Calculated properties

Task: estimate the vdW-DF-C09 result for Ga₂AlAs₂Sb (100) in Pmn2₁ (thickness t = 4.1 Å).
Answer: VBM depth below vacuum 5.12 eV

Q: What does DFT (PBE) give for LaY2BiSe4 in P4/mmm?
A: The volume per atom is 26.9 Å^3/atom.